Simulation summary

According to r²SCAN on HSE06 geometries, Zn incorporated on the Al sublattice complexed with Si incorporated on the Al sublattice in wurtzite AlN (charge +1, spin 1/2, about C1 symmetry, nucleus: Al with 4 N at 1.87 to 1.91 Å, 1.91 Å from the atom with the most spin) has a quadrupole coupling eQVzz/h of ²⁷Al of 4.67 MHz and a net spin on the atom (in its Voronoi cell) of -0.004 electrons.